Simulation summary

When HO6PRbV (Pbca) is calculated with DFT-r2SCAN, the Vzz at the Rb nucleus is 3.06 ×10²¹ V/m², the EFG asymmetry (Rb) is 0.90, the magnitude of CQ(Rb) is 9.87 MHz, the highest pure quadrupole resonance frequency of rubidium is 5.56 MHz, the Vzz at the V nucleus is -5.97 ×10²¹ V/m² and the EFG asymmetry (V) is 0.41. When SrSnGe (P63/mmc) is calculated with DFT-r2SCAN, the Vzz at the Sn nucleus is -10.2 ×10²¹ V/m², the EFG asymmetry (Sn) is 0.00, the Vzz at the Ge nucleus is -3.23 ×10²¹ V/m², the EFG asymmetry (Ge) is 0.00, the magnitude of CQ(Ge) is 15.3 MHz and the highest pure quadrupole resonance frequency of germanium is 2.55 MHz. When CsGaSb2 (C2/c) is calculated with r²SCAN+rVV10, the Vzz at the Cs nucleus is 3.23 ×10²¹ V/m², the EFG asymmetry (Cs) is 0.30, the magnitude of CQ(Cs) is 0.268 MHz, the highest pure quadrupole resonance frequency of cesium is 0.057 MHz, the Vzz at the Ga nucleus is 1.33 ×10²¹ V/m² and the EFG asymmetry (Ga) is 0.93. When Ag5Al4Ga2 (C2/m) is calculated with DFT-r2SCAN, the Vzz at the Ga nucleus is -7.57 ×10²¹ V/m², the EFG asymmetry (Ga) is 0.52, the magnitude of CQ(Ga) is 31.3 MHz and the highest pure quadrupole resonance frequency of gallium is 16.3 MHz. When Al3CaMg9 (C2/m) is calculated with DFT-r2SCAN, the Vzz at the Ca nucleus is -0.91 ×10²¹ V/m², the EFG asymmetry (Ca) is 0.39, the magnitude of CQ(Ca) is 0.902 MHz and the highest pure quadrupole resonance frequency of calcium is 0.190 MHz. We ran r²SCAN+rVV10 on C7H6ClNS (P2_1/c) and found that its Vzz at the N nucleus is -5.13 ×10²¹ V/m², its EFG asymmetry (N) is 0.43, its magnitude of CQ(N) is 2.54 MHz, its highest pure quadrupole resonance frequency of nitrogen is 2.18 MHz, its Vzz at the S nucleus is 18.1 ×10²¹ V/m² and its EFG asymmetry (S) is 0.86. When BaZnTiF7 (P21/c) is calculated with r²SCAN+U, the Vzz at the Ba nucleus is -6.05 ×10²¹ V/m², the EFG asymmetry (Ba) is 0.55, the magnitude of CQ(Ba) is 34.5 MHz, the highest pure quadrupole resonance frequency of barium is 18.1 MHz, the Vzz at the Zn nucleus is -3.03 ×10²¹ V/m² and the EFG asymmetry (Zn) is 0.38. When Al3CaEuO7 (P2_1) is calculated with DFT-r2SCAN, the Vzz at the Ca nucleus is -4.03 ×10²¹ V/m², the EFG asymmetry (Ca) is 0.27, the magnitude of CQ(Ca) is 3.97 MHz and the highest pure quadrupole resonance frequency of calcium is 0.845 MHz. When RhScZn (Cmcm) is calculated with DFT-r2SCAN, the Vzz at the Zn nucleus is 8.53 ×10²¹ V/m², the EFG asymmetry (Zn) is 0.25, the magnitude of CQ(Zn) is 25.2 MHz and the highest pure quadrupole resonance frequency of zinc is 7.46 MHz. We ran r²SCAN+rVV10 on Ba5Se4Br (Immm) and found that its Vzz at the Br nucleus is 0.94 ×10²¹ V/m², its EFG asymmetry (Br) is 0.52, its magnitude of CQ(Br) is 7.04 MHz and its highest pure quadrupole resonance frequency of bromine is 3.68 MHz. When MgCu2Ag (Pmmn) is calculated with DFT-r2SCAN, the Vzz at the Mg nucleus is 0.09 ×10²¹ V/m², the EFG asymmetry (Mg) is 0.14, the magnitude of CQ(Mg) is 0.455 MHz, the highest pure quadrupole resonance frequency of magnesium is 0.136 MHz, the Vzz at the Cu nucleus is 0.88 ×10²¹ V/m² and the EFG asymmetry (Cu) is 0.34. When B4MgTa (Immm) is calculated with DFT-r2SCAN, the Vzz at the Mg nucleus is 0.75 ×10²¹ V/m², the EFG asymmetry (Mg) is 0.05, the magnitude of CQ(Mg) is 3.62 MHz, the highest pure quadrupole resonance frequency of magnesium is 1.09 MHz, the Vzz at the Ta nucleus is -7.49 ×10²¹ V/m² and the EFG asymmetry (Ta) is 0.02. We ran DFT-r2SCAN on GeScZn2 (P4/mmm) and found that its Vzz at the Sc nucleus is 0.47 ×10²¹ V/m², its EFG asymmetry (Sc) is 0.00, its magnitude of CQ(Sc) is 2.48 MHz, its highest pure quadrupole resonance frequency of scandium is 0.531 MHz, its Vzz at the Zn nucleus is -2.76 ×10²¹ V/m² and its EFG asymmetry (Zn) is 0.94. When Cd4La6Pd13 (Im-3m) is calculated with DFT-r2SCAN, the Vzz at the La nucleus is 4.84 ×10²¹ V/m², the EFG asymmetry (La) is 0.00, the magnitude of CQ(La) is 24.1 MHz, the highest pure quadrupole resonance frequency of lanthanum is 5.16 MHz, the Vzz at the Cd nucleus is 14.9 ×10²¹ V/m² and the EFG asymmetry (Cd) is 0.00. We ran r²SCAN+rVV10 on AgCaPaS4 (Imma) and found that its Vzz at the Pa nucleus is 21.7 ×10²¹ V/m² and its EFG asymmetry (Pa) is 0.55. We ran r²SCAN+rVV10 on La6PSe5 (C2/m) and found that its Vzz at the P nucleus is 0.10 ×10²¹ V/m² and its EFG asymmetry (P) is 0.04. We ran DFT-r2SCAN on SrPd4Al8 (I4/mmm) and found that its Vzz at the Sr nucleus is 2.38 ×10²¹ V/m², its EFG asymmetry (Sr) is 0.00, its magnitude of CQ(Sr) is 17.6 MHz, its highest pure quadrupole resonance frequency of strontium is 2.93 MHz, its Vzz at the Pd nucleus is -5.33 ×10²¹ V/m² and its EFG asymmetry (Pd) is 0.20. When KPbInCl6 (P-31c) is calculated with r²SCAN+rVV10, the Vzz at the K nucleus is 0.23 ×10²¹ V/m², the EFG asymmetry (K) is 0.00, the magnitude of CQ(K) is 0.338 MHz, the highest pure quadrupole resonance frequency of potassium is 0.169 MHz, the Vzz at the Pb nucleus is 8.00 ×10²¹ V/m² and the EFG asymmetry (Pb) is 0.00. We ran r²SCAN+rVV10 on InPS4 (P-1) and found that its Vzz at the In nucleus is 8.91 ×10²¹ V/m², its EFG asymmetry (In) is 0.15, its magnitude of CQ(In) is 166 MHz, its highest pure quadrupole resonance frequency of indium is 27.7 MHz, its Vzz at the P nucleus is -2.00 ×10²¹ V/m² and its EFG asymmetry (P) is 0.84. We ran DFT-r2SCAN on FeNb4Si3 (I4/mcm) and found that its Vzz at the Nb nucleus is 3.15 ×10²¹ V/m², its EFG asymmetry (Nb) is 0.26, its magnitude of CQ(Nb) is 24.4 MHz, its highest pure quadrupole resonance frequency of niobium is 4.04 MHz, its Vzz at the Fe nucleus is -4.17 ×10²¹ V/m² and its EFG asymmetry (Fe) is 0.00. We ran DFT-r2SCAN on NaBaScSi2O7 (P21/m) and found that its Vzz at the Na nucleus is -1.13 ×10²¹ V/m², its EFG asymmetry (Na) is 0.23, its magnitude of CQ(Na) is 2.84 MHz, its highest pure quadrupole resonance frequency of sodium is 1.43 MHz, its Vzz at the Ba nucleus is 5.73 ×10²¹ V/m² and its EFG asymmetry (Ba) is 0.87. When Ag2InSr (Pnma) is calculated with DFT-r2SCAN, the Vzz at the Sr nucleus is 2.58 ×10²¹ V/m², the EFG asymmetry (Sr) is 0.24, the magnitude of CQ(Sr) is 19.0 MHz, the highest pure quadrupole resonance frequency of strontium is 3.16 MHz, the Vzz at the Ag nucleus is 9.94 ×10²¹ V/m² and the EFG asymmetry (Ag) is 0.98. When EuHO5S (P2_1/c) is calculated with DFT-r2SCAN, the Vzz at the H nucleus is 4.05 ×10²¹ V/m², the EFG asymmetry (H) is 0.02, the magnitude of CQ(H) is 0.280 MHz, the highest pure quadrupole resonance frequency of hydrogen is 0.211 MHz, the Vzz at the S nucleus is 1.50 ×10²¹ V/m² and the EFG asymmetry (S) is 0.44. When BaMnSnF6 (P3) is calculated with r²SCAN+U, the Vzz at the Ba nucleus is -7.68 ×10²¹ V/m², the EFG asymmetry (Ba) is 0.00, the magnitude of CQ(Ba) is 43.8 MHz, the highest pure quadrupole resonance frequency of barium is 21.9 MHz, the Vzz at the Mn nucleus is 6.14 ×10²¹ V/m² and the EFG asymmetry (Mn) is 0.00. We ran DFT-r2SCAN on Ni2Sn4Y3 (C2/m) and found that its Vzz at the Ni nucleus is 1.01 ×10²¹ V/m², its EFG asymmetry (Ni) is 0.61, its magnitude of CQ(Ni) is 3.97 MHz and its highest pure quadrupole resonance frequency of nickel is 2.11 MHz. When BaLaRh (R-3m) is calculated with r²SCAN+rVV10, the Vzz at the Ba nucleus is -0.92 ×10²¹ V/m², the EFG asymmetry (Ba) is 0.00, the magnitude of CQ(Ba) is 5.27 MHz, the highest pure quadrupole resonance frequency of barium is 2.64 MHz, the Vzz at the La nucleus is 3.42 ×10²¹ V/m² and the EFG asymmetry (La) is 0.00. We ran r²SCAN+rVV10 on Br4I2TiTl2 (I4/mmm) and found that its Vzz at the I nucleus is 21.1 ×10²¹ V/m², its EFG asymmetry (I) is 0.00, its magnitude of CQ(I) is 351 MHz, its highest pure quadrupole resonance frequency of iodine is 105 MHz, its Vzz at the Br nucleus is 14.0 ×10²¹ V/m² and its EFG asymmetry (Br) is 0.44. We ran DFT-r2SCAN on CrEuO6Te (P-31c) and found that its Vzz at the O nucleus is 9.35 ×10²¹ V/m², its EFG asymmetry (O) is 0.65, its magnitude of CQ(O) is 5.79 MHz and its highest pure quadrupole resonance frequency of oxygen is 1.62 MHz. We ran r²SCAN+rVV10 on CsAuS2 (P4/mbm) and found that its Vzz at the Cs nucleus is 6.72 ×10²¹ V/m², its EFG asymmetry (Cs) is 0.00, its magnitude of CQ(Cs) is 0.558 MHz, its highest pure quadrupole resonance frequency of cesium is 0.120 MHz, its Vzz at the S nucleus is -17.6 ×10²¹ V/m² and its EFG asymmetry (S) is 0.23. When CaCu3O12Pt4 (Im-3) is calculated with DFT-r2SCAN, the Vzz at the Ca nucleus is -0.008 ×10²¹ V/m², the EFG asymmetry (Ca) is 0.30, the magnitude of CQ(Ca) is 0.0079 MHz, the highest pure quadrupole resonance frequency of calcium is 0.0017 MHz, the Vzz at the Cu nucleus is -4.47 ×10²¹ V/m² and the EFG asymmetry (Cu) is 0.46. When C3Ni3Sc4Y2 (C2/c) is calculated with DFT-r2SCAN, the Vzz at the Y nucleus is 1.62 ×10²¹ V/m² and the EFG asymmetry (Y) is 0.03. When Br5Fr4K (I4/m) is calculated with r²SCAN+rVV10, the Vzz at the Fr nucleus is 6.32 ×10²¹ V/m², the EFG asymmetry (Fr) is 0.57, the Vzz at the K nucleus is 1.23 ×10²¹ V/m², the EFG asymmetry (K) is 0.00, the magnitude of CQ(K) is 1.80 MHz and the highest pure quadrupole resonance frequency of potassium is 0.898 MHz.